| Crystal | Space group | Case | Functional | Remark | Calculated band gap including any defect levels [eV] |
|---|---|---|---|---|---|
| Al2O3 | R-3c | cleavage along a (01-12) plane decorated with H interstitials, corundum-type structure, 2.05 H per nm² or 1 per 2 primitive cells of the plane, neutral cell, cut between atomic planes 1.35 Å apart, with O outermost on both sides, with H in the crystal before cleaving | r2SCAN | on a k-mesh that may miss the band edges | 3.20 |